Simulation summary

1. low-density amorphous InGaZnO4 (4.75 g/cm³), O atom (neighbours Ga at 1.86 Å (which has 4 O), Ga at 1.86 Å (4 O), Zn at 2.03 Å (4 O)), defect-free, quenched sample 3, 1 eV broadening, energy scale calibrated to ZnO's measured peak: r²SCAN with half a core hole (remark: such values missed their lab check; a learned potential made the glass) leading-edge position of the O K-edge XAS at σ_abs = 0.25 Mb 532.70 eV, O K-edge XAS intensity-weighted average energy (IWAE, 528–548 eV) 538.90 eV, O K-edge absorption peak energy (single peak) 535.9 eV